compound	case	method	remark	classical capture barrier from the configuration-coordinate curves (hole capture at charge -1) [eV]	Marcus capture barrier (hole capture at charge -1) [eV]
monoclinic hafnium dioxide	strontium–hydrogen defect pair (Sr_Hf–Hᵢ), total magnetic moment 1 μB for q = 0 and 0 μB for q = -1	DFT (r2SCAN)	one charge is never the lowest (negative U); the host also self-traps holes; from an extrapolated curve; such barriers missed their lab check, and real ones can be far lower	0.12	0.16